Computed values

1. O2* → 2 O* on Me-amd-precovered Ru(0001) (3.1 Me-amd nm⁻²), 1.59 nm² cell, Me-amd: N,N'-dimethylacetamidinate: r2SCAN+rVV10//rev-vdW-DF2 (remark: the same calculation in rev-vdW-DF2 missed its lab check on clean surfaces' barriers; any barrier to entering the layer is left out) energy of the transition state relative to the gas-phase reactant -2.46 eV
2. HCOOH(a) → HCO(a) + OH(a) on Mo(110) precovered with 3.6 × 10¹⁴ PF3/cm², surface cell area 1.12 nm²: optB88-vdW//rev-vdW-DF2 (remark: the same calculation in rev-vdW-DF2 missed its lab check on clean surfaces' barriers; any barrier to entering the layer is left out) energy of the transition state relative to the gas-phase reactant -1.64 eV
3. RhH(CO)4* → Rh(CO)4* + H* on Rh(111): r2SCAN+rVV10//rev-vdW-DF2 (remark: the same calculation in rev-vdW-DF2 missed its lab check; it probably has a faster way to split; the slab's lower magnetic state isn't used) energy of the transition state relative to the gas-phase reactant -4.35 eV